Simulation summary

hydroxylated low-cristobalite SiO₂(101) with 4.9 non-geminal silanols per nm², after 3.7 HF per nm² have adsorbed (1.63 nm² surface cell) was studied in HSE06//r2SCAN+rVV10, where its highest occupied state of the slab relative to the vacuum level equals -9.10 eV and its lowest unoccupied state of the slab, referenced to the vacuum level equals -1.66 eV.
Within r2SCAN+rVV10, the etch step (*Si)SiH3 + H(g) → *Si• + SiH4(g) (H• breaking the last Si-Si back bond; once the site has reacted with 2 H2) on Si(110), with one H on each top Si atom (1.25 nm² cell) (remark: its k-points omit Γ, so the gap may be too wide; may include the relief of strain in an etched pit) is found to have an E_HOMO of the reacted slab (E_vac = 0, any gas product removed) of -4.91 eV and a lowest unoccupied orbital energy ε_LUMO of the slab relative to E_vac (post-step, any volatile product removed) of -3.81 eV.
A full inhibitor layer of benzenethiol (bound by PhSH + NH2* → C6H5S* + NH3) on amorphous Si₃N₄ with surface densities of 4.3 NH₂ and 4.3 NH per nm² (inhibitor coverage 3.4 nm⁻² (molecules), 1.16 nm² cell) was studied in r2SCAN+rVV10 (remark: one patch of a glass that a learned potential made; the slab has a lower form; this layer may not form), where its slab HOMO energy vs. vacuum equals -5.20 eV and its vacuum-referenced conduction band minimum (CBM) of the slab equals -1.67 eV.
aminated monoclinic HfO2(001), with 3.8 bridging NH2 and 3.8 bridging OH per nm², after replacing 3.8 NH2 per nm² by Br (1.05 nm² surface cell) was studied in r2SCAN+rVV10 (remark: the starting surface has a lower form), where its highest occupied state of the slab relative to the vacuum level equals -7.38 eV and its lowest unoccupied state of the slab, referenced to the vacuum level equals -3.45 eV.
an initially clean α-Al₂O₃(0001) slab in which 2.9 oxygen atoms per nm² have each been exchanged for 2 F (1.37 nm² surface cell) was studied in HSE06//r2SCAN+rVV10, where its highest occupied state of the slab relative to the vacuum level equals -8.25 eV and its lowest unoccupied state of the slab, referenced to the vacuum level equals -2.09 eV.
A full inhibitor layer of (dimethylamino)trimethylsilane (bound by SiMe3(NMe2) + H* → SiC3H9* + C2H7N) on W native oxide, modeled as a-WO₃ with 4.1 OH/nm² (inhibitor coverage 2.7 nm⁻² (molecules), 1.46 nm² cell) was studied in r2SCAN+rVV10 (remark: one patch of a glass that a learned potential made; sensitive to the site), where its slab HOMO energy vs. vacuum equals -6.74 eV and its vacuum-referenced conduction band minimum (CBM) of the slab equals -4.07 eV.
Within r2SCAN+rVV10, the etch step (*NH)2(*O)SiF + H2O(g) → (*NH)(*O)SiF(OH) + *NH2 (H2O breaking the Si-N back bond) on amorphous Si2N2O with 1.7 NH2, 3.4 OH and 3.4 NH per nm² (at the Si that starts bonded to F at 1.59, O at 1.64, N at 1.69 and N at 1.71 Å, whose 1.71 Å bond breaks, 1.18 nm² cell) (remark: one patch of a glass that a learned potential made; one site of one small amorphous model; the surface is metastable, as it has a lower form) is found to have a slab valence band maximum (VBM) including surface states, relative to vacuum, before reaction of -5.53 eV, a lowest unoccupied level of the slab relative to the vacuum level before reaction of -1.09 eV, an outward dipole moment of the cell at the TS relative to the unreacted surface of -0.04 e Å and a TS Hirshfeld charge (reacting N atom) of -0.25 e.
The etch step *NH + HF(g) → F (on 1 H) + *NH-H (HF splitting its H-F bond) on GaN(101̄0) with all top-layer Ga and N atoms singly terminated by OH and H, respectively (0.99 nm² surface cell) was studied in r2SCAN+rVV10, where its slab valence band maximum (VBM) including surface states, relative to vacuum, before reaction equals -6.52 eV and its lowest unoccupied level of the slab relative to the vacuum level before reaction equals -3.64 eV.